crystal  symmetry  method  first-step gravimetric O2 capacity [%]
HgZnS2  I-42d  DFT-r2SCAN  19.4
Pd3Se2S4  C2/c  DFT-r2SCAN  10.6
CsKTe3  Cmc2_1  r²SCAN+rVV10  4.3
Pb2S3  Pnma  r²SCAN+rVV10  25.1
thallium bismuth selenide (TlBiSe2)  Fd-3m  r²SCAN+rVV10  2.8